Computed values

Formula	Space group	Case	Method	Remark	Result
ZnAgAl2	P4/mmm	-	DFT (PBEsol)	doubtful	mean Fermi velocity 10.82 10⁵ m/s
PdNiAuIn	Pmmm	-1% biaxial strain in the (001) plane	DFT (r2SCAN)	doubtful	mean Fermi velocity 4.317 10⁵ m/s
Ir2ZnGa	P4/mmm	-	DFT (LDA)	doubtful	mean Fermi velocity 10.23 10⁵ m/s
hexagonal Ba₃La	P-6m2	using the Ba₃Sr cell parameters	vdW-DF3-opt1	doubtful	mean Fermi velocity 1.959 10⁵ m/s
L12 CrPt₃	-	-	WC	doubtful	mean Fermi velocity 2.901 10⁵ m/s
tetragonal NbVPd₂	P4/mmm	-	DFT (PBEsol)	doubtful	mean Fermi velocity 3.996 10⁵ m/s
SrLa2Au	P4mm	-	hybrid DFT (HSE06)	doubtful	mean Fermi velocity 2.534 10⁵ m/s
tetragonal AgZn₃	I4/mmm	-	optB86b-vdW	doubtful	mean Fermi velocity 9.991 10⁵ m/s
tetragonal Ba₃Ca	P4/mmm	using the Ba₃Sr cell parameters	WC	-	mean Fermi velocity 2.836 10⁵ m/s
tetragonal AgLa₂Y	P4/mmm	-	optB88-vdW	doubtful	mean Fermi velocity 2.757 10⁵ m/s
orthorhombic W₂RuCu	Cmmm	-	LDA (VWN)	doubtful	mean Fermi velocity 4.793 10⁵ m/s
Hf2CdC	R-3m	-	r2SCAN+rVV10	doubtful	mean Fermi velocity 4.557 10⁵ m/s
cubic AgCu	Pm-3m	using the PdCu cell parameters	OFR2	doubtful	mean Fermi velocity 11.16 10⁵ m/s
tetragonal TaZr₂	I4/mmm	-	WC	doubtful	mean Fermi velocity 2.679 10⁵ m/s
hexagonal CaRuAs	P-6m2	-	PBEsol+SOC	doubtful	mean Fermi velocity 3.376 10⁵ m/s
rhombohedral LaPt₂Sn	R-3m	-	vdW-DF2	doubtful	mean Fermi velocity 5.704 10⁵ m/s
tetragonal In₂SbSe	P4/mmm	-	HISS	doubtful	mean Fermi velocity 10.41 10⁵ m/s
tetragonal Nb₃In	P4/mmm	-	DFT (r2SCAN)	doubtful	mean Fermi velocity 3.260 10⁵ m/s; Drude plasma energy (along c) 3.123 eV
MgScGe2	P4/mmm	-	AM05	doubtful	mean Fermi velocity 6.842 10⁵ m/s
tetragonal PtCdAgZn	P4mm	using the PtAuAgZn cell parameters	DFT (PBEsol)	doubtful	mean Fermi velocity 8.345 10⁵ m/s
Mg2ZrPd	P4/mmm	-	mBEEF	doubtful	mean Fermi velocity 3.327 10⁵ m/s
cubic Hf₂VW	Fm-3m	-	DFT (r2SCAN)	-	mean Fermi velocity 3.864 10⁵ m/s; spin polarisation near the Fermi level 28.09 %
tetragonal MgPt₂In	P4/mmm	-	hybrid DFT (HSE06)	doubtful	mean Fermi velocity 10.70 10⁵ m/s
orthorhombic W₂RuNi	Pmm2	+1% [001] uniaxial strain	r2SCAN-L	-	mean Fermi velocity 3.379 10⁵ m/s; energy relative to the unstrained cell 1.180 meV/atom; uniaxial stress, positive in tension 2.970 GPa